First-principles data

crystal  space group  system  theory  average linear-response Hubbard U [eV]  average intersite interaction V with the ligands from linear-response theory [eV]  d-orbital contribution to the valence band maximum from PBEsol+U+V [%]
CaReO3  Pnma  element: Re  PBEsol+U+V  4.22  1.18  45
NiTcO3  P-31c  element: Tc  PBEsol+U+V  4.66  0.95  29
nickel pyrophosphate  P-31m  element: Ni  PBEsol+U+V  8.17  0.96  8
Li4Co3CrO8  R-3m  element: Cr  PBEsol+U+V  6.16  0.92  18
chromium arsenate  I4_1md  element: Cr  PBEsol+U+V  6.73  1.17  13
Mn5O8  C2/m  element: Mn  PBEsol+U+V  7.53  1.09  19
CuMnF4  I4/mcm  element: Mn  PBEsol+U+V  5.98  0.88  46
colquiriite-type LiSrCrF6  -  element: Cr  PBEsol+U+V  5.74  2.13  55